Simulation summary

N vacancy with added O near the interface of pseudomorphic Al0.25Ga0.75N on GaN(0001), Ga-face GaN(0001)/Al0.25Ga0.75N, interface no. 1, 1.6 Å on the GaN side by r2SCAN (remark: one site in one model; not checked against measurements) -> passivation energy ΔE_pass w.r.t. molecular O2 at E_F − E_VBM = E_g/2 in GaN (< 0 if exothermic) -5.36 eV, passivation reaction energy (negative if exothermic) from H2O, releasing H2 (Fermi level at mid-gap of GaN) -2.88 eV
Si dangling bond (backed by two Ge and one Si) with added O near the interface of HfO2/SiO2 on Si0.75Ge0.25(001) strained to Si, 0.6 Å inside Si0.75Ge0.25 from its lower (001) interface with SiO2 (interface 4) by HSE06 (remark: one site in one model; the site was built around H, so may be tight; a lower structure may be missing; the passivant also bonds to other atoms; not checked against measurements) -> passivation energy ΔE_pass w.r.t. molecular O2 at E_F − E_VBM = E_g/2 in Si0.75Ge0.25 (< 0 if exothermic) -4.80 eV, passivation reaction energy (negative if exothermic) from H2O, releasing H2 (Fermi level at mid-gap of Si0.75Ge0.25) -2.18 eV
Ga dangling bond (backed by three N) with added O near the interface of SiO2 on the polar faces of GaN, Ga-face GaN(0001)/SiO2, interface no. 1, 0.6 Å on the GaN side by HSE06 (remark: one site in one model; the site was built around H, so may be tight; a lower structure may be missing; the passivant also bonds to other atoms; not checked against measurements) -> passivation energy ΔE_pass w.r.t. molecular O2 at E_F − E_VBM = E_g/2 in GaN (< 0 if exothermic) -0.67 eV, passivation reaction energy (negative if exothermic) from H2O, releasing H2 (Fermi level at mid-gap of GaN) 1.94 eV
Si dangling bond (backed by three O) with added O near the interface of SiO2 on the polar faces of 4H-SiC, depth 4.6 Å from interface 1 into amorphous SiO2, 4H-SiC Si face (0001) by HSE06 (remark: one site in one model; the site was built around H, so may be tight; a lower structure may be missing; the passivant also bonds to other atoms; not checked against measurements) -> passivation reaction energy E_r w.r.t. O2 molecules, with the Fermi energy at the centre of the 4H-SiC band gap (negative values exothermic) -2.80 eV, passivation reaction energy (negative if exothermic) from H2O, releasing H2 (Fermi level at mid-gap of 4H-SiC) -0.19 eV